With r2SCAN+rVV10, we obtain for pyridine adsorbed on Pt(111) (clean surface) (1.07 nm² supercell) (remark: its electronic state is in doubt) a shortest distance from the molecule's C to the surface's Pt of 2.15 Å, a shortest distance from the molecule's N to the surface's Pt of 2.13 Å, an elongation of the molecule's most stretched C-C bond on adsorption of 6 % and a net Bader charge of the adsorbed molecule of -0.02 e.